First-principles data

Task: estimate the PET-OMat-S (machine-learned potential) result for rhombohedral InGaPAs (R3m, rhombohedral).
Answer: ΔHf -0.24 eV atom⁻¹

Task: estimate the rev-vdW-DF2 result for an atomically thin sheet of monoclinic TaMoS4 (C2/m, monoclinic) (1-layer slab) (remark: doubtful: it includes the strain energy of another functional's geometry).
Answer: ΔHf -1.03 eV atom⁻¹

Task: estimate the PBEsol result for monoclinic Pb2Ge2S3Te3 (Cm, monoclinic) (remark: doubtful: it includes the strain energy of another functional's geometry).
Answer: ΔHf -0.13 eV atom⁻¹

Task: estimate the r2SCAN result for cubic K2HfCl6 (potassium hexachlorohafnate) (Fm-3m, cubic).
Answer: ΔHf -2.25 eV atom⁻¹
When it is measured, the formation enthalpy is -1957 kJ/mol (298 K).

Task: estimate the r2SCAN result for tetragonal NaLiPtH4 (I-4m2, tetragonal).
Answer: ΔHf -0.44 eV atom⁻¹

Q: What does r2SCAN give for KMgNiO6I (P312) (remark: doubtful)?
A: The ΔHf is -1.47 eV atom⁻¹.

Task: estimate the r2SCAN result for trigonal MnCo2 (P-3m1, trigonal) (remark: doubtful: it includes the strain energy of another functional's geometry).
Answer: ΔHf 0.45 eV atom⁻¹

Q: What does SCAN give for monoclinic Y6TaNbO14 (C2/m, monoclinic) (remark: doubtful: it includes the strain energy of another functional's geometry)?
A: The ΔHf is -3.73 eV atom⁻¹.

Q: What does PET-OMat-S (machine-learned potential) give for monoclinic MgPb (C2/m, monoclinic)?
A: The ΔHf is -0.04 eV atom⁻¹.

Task: estimate the PBEsol result for rhombohedral LuInScAlO6 (R3, rhombohedral).
Answer: ΔHf -2.94 eV atom⁻¹

Q: What does PBE give for rhombohedral RuVO3 (R3c, rhombohedral)?
A: The ΔHf is -1.57 eV atom⁻¹.

Q: What does PBE+D3(BJ) give for an atomically thin sheet of 1T'-molybdenum ditelluride (1-layer slab)?
A: The ΔHf is -0.12 eV atom⁻¹.

Q: What does RPBE give for B20 NiSi (P213) (remark: doubtful: it includes the strain energy of another functional's geometry)?
A: The ΔHf is -0.33 eV atom⁻¹.
Experimentally, NiSi (Pnma) has a formation enthalpy of -89.6 kJ/mol (298 K).

Task: estimate the r2SCAN result for Ba4Ta2O9 (P63/m) (remark: doubtful: it includes the strain energy of another functional's geometry).
Answer: ΔHf -3.20 eV atom⁻¹

Task: estimate the PBE result for monoclinic Ga2ScAs3 (Cm, monoclinic).
Answer: ΔHf -0.46 eV atom⁻¹

Task: estimate the PBEsol result for Cs2TeBr3Cl3 (Fmm2).
Answer: ΔHf -1.32 eV atom⁻¹

Q: What does PBE give for hexagonal WRh3 (P63/mmc, hexagonal)?
A: The ΔHf is -0.28 eV atom⁻¹.

Q: What does r2SCAN give for tetragonal Ba2SrPbSn4O12 (I4/mmm, tetragonal)?
A: The ΔHf is -2.27 eV atom⁻¹.

Q: What does PBE give for triclinic Rb3AgAu2C6N6 (P-1, triclinic)?
A: The ΔHf is -0.13 eV atom⁻¹.

Task: estimate the PET-OMAD-S (machine-learned potential) result for Y2Sc4AlGaN8 (Cmmm).
Answer: ΔHf -1.57 eV atom⁻¹

Task: estimate the PBEsol result for rhombohedral Pt3CuAl4 (R3, rhombohedral).
Answer: ΔHf -0.86 eV atom⁻¹

Q: What does PET-MAD-S 1.6 (machine-learned potential) give for CdHg4Se5 (I-4m2)?
A: The ΔHf is -0.36 eV atom⁻¹.

Q: What does PET-OMAD-S (machine-learned potential) give for WMo (Cmmm)?
A: The ΔHf is 0.00 eV atom⁻¹.

Task: estimate the r2SCAN+D3(BJ) result for ZrSn3Se2S6 (C2/m).
Answer: ΔHf -0.80 eV atom⁻¹